First-principles data

| formula | theory | remark | result |
|---|---|---|---|
| SiGe (Ge content 75%)/SiGe (Ge content 53.125%) interface on a (001) Si0.5Ge0.5 substrate | HSE06 + SOC | - | conduction-band offset (Si0.46875Ge0.53125 minus Si0.25Ge0.75) -0.115 eV; valence-band offset (Si0.25Ge0.75 minus Si0.46875Ge0.53125) 0.232 eV; calculated band gap of Si0.25Ge0.75 0.848 eV; calculated band gap of Si0.46875Ge0.53125 0.965 eV |
| film of face-centered cubic silver(111) on tetragonal tantalum dioxide (100) | r²SCAN+rVV10 | - | work of separation 0.684 J m⁻²; shortest nearest-neighbour distance across the interface 2.48 Å; contact potential difference (CPD) 0.224 eV |
| AlB2-type thorium disilicide | r2SCAN | - | energy liberated by reaction with solid Al 0.01 eV per Al atom; relative mass increase Δm/m_0 for the first Al uptake step 9.4 % |
| film of cubic aluminum arsenide (111)A on cubic indium phosphide (111)B, fit 3 | r²SCAN+rVV10 | - | work of separation 2.61 J m⁻²; shortest nearest-neighbour distance across the interface 2.36 Å; interface dipole (ID) -0.436 eV |
| P42/mnm SnO2(100) on Pm-3m CsPbCl3(110) | r²SCAN+rVV10 with HSE06 band edges | - | valence-band offset (SnO2 minus CsPbCl3) -2.72 eV; conduction-band offset (SnO2 minus CsPbCl3) -1.42 eV |
| Sr0.5Pb0.5HfO3/barium stannate interface on a (001) BaSnO3 substrate | a dielectric-dependent hybrid + SOC | this method failed a lab check: barrier for electrons | conduction-band offset (BaSnO3 minus Sr0.5Pb0.5HfO3) -2.47 eV |
| Pnnm RuP2(101) on Ia-3 Mg3P2(100) | r²SCAN+rVV10 with HSE06 band edges | - | valence-band offset (RuP2 minus Mg3P2) 0.669 eV; conduction-band offset (RuP2 minus Mg3P2) -0.516 eV |
| gold(001)/sodium chloride (001) | r²SCAN+rVV10 | - | interfacial distance 2.99 Å |